Calculated properties

Q: What does r2SCAN give for Ge substituting for Al (site 3 of 4) in Al4NP3 (Cm) (1 in 16)?
A: The substitution energy is 2.52 eV.

Task: estimate the PBEsol result for Sc_Sn in calcium tin oxide (R-3, no. 148) (1 in 8).
Answer: substitution energy -2.17 eV

Q: What does vdW-DF-C09 give for Sn substituting for Hf in Ba3ScHf2O9 (P-3m1) (1 in 4) (remark: doubtful: it includes the strain energy of another functional's geometry)?
A: The substitution energy is 6.10 eV.

Q: What does r2SCAN give for vanadium replacing nickel in CuAl2-type Ta2Ni (1 in 8)?
A: The substitution energy is 1.52 eV.

Task: estimate the r2SCAN result for Bi_Ge (4-fold site) in Sr2MgRh4Ge3 (C222, no. 21) (1 in 9).
Answer: substitution energy 0.48 eV

Task: estimate the r2SCAN result for Ag_Zn in zinc(II) oxide (F-43m, no. 216) (1 in 16).
Answer: substitution energy 4.19 eV

Q: What does PBEsol give for Li_Sn in NaCl-type tin monoselenide (1 in 16) (remark: doubtful)?
A: The substitution energy is -1.24 eV.

Q: What does GAM give for Mn_Ti in Ti3Zn3N (Fd-3m, no. 227) (1 in 12) (remark: doubtful: it includes the strain energy of another functional's geometry)?
A: The substitution energy is 1.13 eV.

Q: What does HSE06 give for Al_Ti in NiAs-type titanium monoselenide (P63/mmc, no. 194) (1 in 18) (remark: doubtful: the cells may differ in a second way, such as a distortion that only some of them made, so their differences needn't come from the stated change)?
A: The substitution energy is 2.64 eV.

Task: estimate the HSE06 result for Si substituting for P in ScAgP2O7 (C2) (1 in 6) (remark: doubtful: it includes the strain energy of another functional's geometry).
Answer: substitution energy 0.74 eV

Task: estimate the MACE-MPA-0 (machine-learned potential) result for Si_Te in beryllium telluride (F-43m, no. 216) (1 in 27).
Answer: substitution energy 2.62 eV

Task: estimate the PBEsol result for Cr_Nb in NbW7 (P4/mmm, no. 123) (1 in 4).
Answer: substitution energy 0.73 eV

Task: estimate the PBEsol result for Al_Hg (site 2 of 4) in MgCd2Hg4Te7 (P1, no. 1) (1 in 8) (remark: doubtful).
Answer: substitution energy -0.04 eV

Task: estimate the optB88-vdW result for Ga_Pb (next to 4 S and 2 Se) in PbSnSSe (P2/m, no. 10) (1 in 8) (remark: doubtful: it includes the strain energy of another functional's geometry).
Answer: substitution energy 0.62 eV

Q: What does PET-MAD-S 1.6 (machine-learned potential) give for Sn_Ge (8-fold site) in Pd25Ge9 (P-3, no. 147) (1 in 9)?
A: The substitution energy is 0.18 eV.

Q: What does SOGGA11 give for Bi substituting for In in Sc3In2Te6 (C2/m) (1 in 6) (remark: doubtful: it includes the strain energy of another functional's geometry)?
A: The substitution energy is 0.75 eV.